| Crystal | Case | Method | Remark | Result |
|---|---|---|---|---|
| amorphous Ga-Zn-O with Ga:Zn = 1:1 | O atom (bonded to 3 Ga and 1 Zn; to 2 Ga and 1 Zn without the defect; 2.54 Å from the defect) at an O vacancy with one H 2.8 Å away (charge -1; as H on metal; the missing O was bonded to 2 Ga and 1 Zn; the metals nearest to the vacant site are Ga at 1.5 Å, Zn at 1.9 Å, Ga at 2.1 Å, Zn at 3.3 Å and Ga at 3.4 Å) | LAK on r2SCAN geometries | such values missed their lab check; a learned potential made the glass; metals trap two of the electrons; the sign means little, as η is near 1 | quadrupole coupling C_Q of ¹⁷O 3.47 MHz |
| amorphous In-Zn oxide (In:Zn = 1:5) | 10 non-hydroxyl O atoms (those within 4 Å of the defect) at interstitial H (charge +1; as a hydroxyl; nearest metals Zn at 2.2 Å, Zn at 2.3 Å, Zn at 2.5 Å, Zn at 2.8 Å and Zn at 2.9 Å) | r2SCAN | not checked against measurements; a learned potential made the glass; without the cell's charged background, about 0.2 eV higher per unit of positive charge | mean initial-state O 1s binding-energy shift (relative to the same atoms without the defect) 0.18 eV |